Calculated properties

Within DFT-r2SCAN, Pb2AlTaO6 (Fm-3m) (remark: without LO-TO splitting) is found to have a top optical phonon of 836 cm⁻¹. NaFeS3 (R-3) (-2% biaxial strain in the (0001) plane) was studied in DFT-PBEsol, where its lowest optical phonon at the zone centre (negative if imaginary) equals 19.55 cm⁻¹. Within PET-OMat-S (machine-learned potential), WAu4 (R-3m) is found to have a shear modulus (Hill average) of 12.07 GPa, a Young's modulus (Hill average) of 35.32 GPa, an elastic constant C11 of 200.7 GPa, an elastic constant C12 of 186.2 GPa, an elastic constant C13 of 119.2 GPa and an elastic constant C33 of 183.3 GPa. Sn5GeSi3C (Cm) (-3% biaxial strain in the (001) plane) was studied in SOGGA, where its theoretical band gap equals 0.00 eV. Ag5InGe (P4/mmm) was studied in DFT-r2SCAN, where its density of states within about 0.2 eV of the Fermi level equals 0.345 states/eV per atom. Mg2Zn3S2Te3 (Imm2) was studied in DFT-r2SCAN, where its mean electronic relative permittivity equals 5.982 and its long-wavelength refractive index (mean over directions) equals 2.446. Li4AuI2Cl (P2/m) was studied in DFT-r2SCAN, where its mean distance from the Li site to its 6 nearest neighbours equals 2.833 Å. Within PET-MAD-S 1.6 (machine-learned potential), InGeI2Br (Cm) (remark: without LO-TO splitting) is found to have a top optical phonon of 187 cm⁻¹. Y2B3C (Imm2) was studied in PET-OMAD-S (machine-learned potential), where its energy of formation equals -0.54 eV per atom. Within vdW-DF2, NaYO2 (R3m) is found to have a theoretical smallest direct gap of 3.822 eV. TiMoS4 (R3m) was studied in MS0, where its theoretical band gap equals 0.00 eV. Within SevenNet-l3i5 (machine-learned potential), Cs5H4F (R-3m) (remark: without LO-TO splitting) is found to have a top optical phonon of 551 cm⁻¹. MoPd2 (R-3m) was studied in DFT-PBEsol, where its resistivity from phonons at 300 K (in the basal plane) equals 14.50 μΩ cm, its resistivity from phonons at 300 K (along c) equals 25.44 μΩ cm, its electron-phonon coupling constant λ equals 0.703 and its electrons' mean free path at 300 K equals 4.483 nm. Within DFT-r2SCAN, Ga5PSb4 (I-4) is found to have a theoretical smallest direct gap of 0.713 eV. BaSrCdBr6 (Imm2) was studied in DFT-r2SCAN, where its hole mass (harmonic mean over directions) equals 1.126 m_e. Within DFT-HSE06, PbGe2SSe2 (P-3m1) is found to have a theoretical smallest direct gap of 0.276 eV.